Calculated properties

According to GGA-PBEsol, diffusion of Re along the fcc Rh Σ5 (310)[001] symmetric tilt GB (remark: the same calculation in r2SCAN missed its lab check) has an excess energy of Re on a substitutional site over the most favorable Re configuration there of 0.00 eV, an energy of the Re–vacancy pair on the Rh lattice sites above the Re ground-state configuration there of 1.61 eV and a ΔE of the Re interstitial or interstitialcy vs. the most stable Re configuration there of 1.25 eV.